Computed values

Q: What does rVV10+SOC give for Pb$_2$SeS (space group P4/mmm, tetragonal)?
A: The θ$_D$ from elastic constants is 204.0 K.

Experiment gives GaSb (F-43m) a Debye temperature of 267 K.
Q: What does PBE+D3(BJ) give for gallium(III) antimonide (remark: doubtful)?
A: The θ$_D$ from elastic constants is 196.5 K.